Calculated properties

Task: estimate the DFT-PBEsol result for AgLiSb2O6 (space group R32).
Answer: density 6.644 g/cm³, mean nearest-neighbour distance 2.029 Å, lattice parameter along the a axis 5.392 Å, unit-cell edge length c 13.53 Å and average Sb-site bond length (6 nearest neighbors) 2.008 Å

Q: What does DFT-PBE give for ScRbSiO4 (space group P6_3)?
A: The density is 2.909 g/cm³, the mean nearest-neighbour distance is 1.895 Å, the lattice parameter along the a axis is 5.578 Å, the unit-cell edge length c is 9.428 Å and the average Sc-site bond length (4 nearest neighbors) is 1.975 Å.

Q: What does DFT-PBEsol give for ZnNi3Mn2 (space group P4/mmm)?
A: The density is 8.324 g/cm³, the mean nearest-neighbour distance is 2.470 Å, the lattice parameter along the a axis is 2.859 Å, the unit-cell edge length c is 17.15 Å and the average Mn-site bond length (12 nearest neighbors) is 2.603 Å.

Q: What does DFT (r2SCAN) give for TaNb2P3 (space group C2/m)?
A: The density is 7.895 g/cm³, the mean nearest-neighbour distance is 2.526 Å, the lattice parameter along the a axis is 14.09 Å, the unit-cell parameter b is 3.408 Å, the unit-cell edge length c is 8.713 Å and the conventional unit cell angle β is 112.5 °.

Q: What does DFT (r2SCAN) give for HfSr2GeO6 (space group Fm-3m)?
A: The density is 7.042 g/cm³, the mean nearest-neighbour distance is 2.090 Å, the lattice parameter along the a axis is 7.898 Å and the average Ge-site bond length (6 nearest neighbors) is 1.893 Å.

Q: What does PBE+D3(BJ) give for SbNbSe4 (space group P-6m2)?
A: The density is 6.350 g/cm³, the mean nearest-neighbour distance is 2.700 Å, the lattice parameter along the a axis is 3.531 Å, the unit-cell edge length c is 12.85 Å and the average Sb-site bond length (6 nearest neighbors) is 2.782 Å.

Task: estimate the DFT-PBEsol result for ZrTaCN (space group R3m).
Answer: density 10.83 g/cm³, mean nearest-neighbour distance 2.221 Å, lattice parameter along the a axis 3.180 Å, unit-cell edge length c 15.67 Å and average Zr-site bond length (6 nearest neighbors) 2.295 Å

Task: estimate the PBE+D3(BJ) result for ordered In0.5Ga0.5Te (space group P6_3mc).
Answer: density 5.605 g/cm³, mean nearest-neighbour distance 2.696 Å, lattice parameter along the a axis 4.187 Å, unit-cell edge length c 17.16 Å and average Te-site bond length (3 nearest neighbors) 2.774 Å

Q: What does DFT-PBE give for MgSeO (space group R3)?
A: The density is 4.345 g/cm³, the mean nearest-neighbour distance is 1.995 Å, the lattice parameter along the a axis is 7.982 Å, the unit-cell edge length c is 9.915 Å and the mean first-shell distance ⟨R⟩ for the Se site is 1.937 Å.

Task: estimate the DFT-PBEsol result for YIn2Sc2N5 (space group R3m).
Answer: density 6.438 g/cm³, mean nearest-neighbour distance 2.293 Å, lattice parameter along the a axis 3.281 Å, unit-cell edge length c 39.71 Å and average Y-site bond length (6 nearest neighbors) 2.358 Å

Task: estimate the DFT-PBE result for Co4WTi (space group F-43m).
Answer: density 10.71 g/cm³, mean nearest-neighbour distance 2.471 Å, lattice parameter along the a axis 6.619 Å and average W-site bond length (16 nearest neighbors) 2.775 Å

Task: estimate the DFT (LDA) result for ordered Si0.5Ge0.5 (space group P6_3/mmc) (at p = 4 GPa).
Answer: density 5.059 g/cm³, mean nearest-neighbour distance 2.548 Å and minimum nearest-neighbour distance for Si 2.548 Å

Q: What does DFT-PBE give for PbBaPI (space group Pmm2)?
A: The density is 4.250 g/cm³, the mean nearest-neighbour distance is 2.999 Å, the lattice parameter along the a axis is 4.400 Å, the unit-cell parameter b is 5.255 Å, the unit-cell edge length c is 8.488 Å and the average P-site bond length (4 nearest neighbors) is 2.934 Å.

Task: estimate the DFT-PBE result for GaIn2LuO6 (space group R3).
Answer: density 7.525 g/cm³, mean nearest-neighbour distance 2.079 Å and lattice parameter along the a axis 5.464 Å

Q: What does DFT-PBEsol give for Ni3O4 spinel?
A: The density is 6.189 g/cm³, the mean nearest-neighbour distance is 1.893 Å, the lattice parameter along the a axis is 8.017 Å and the mean first-shell distance ⟨R⟩ for the Ni site is 1.913 Å.

Q: What does DFT-PBEsol give for Mn2CaSe3 (space group P-3m1) (remark: not the ground state)?
A: The density is 5.112 g/cm³, the mean nearest-neighbour distance is 2.717 Å, the lattice parameter along the a axis is 3.904 Å, the unit-cell edge length c is 9.520 Å and the average Se-site bond length (6 nearest neighbors) is 2.760 Å.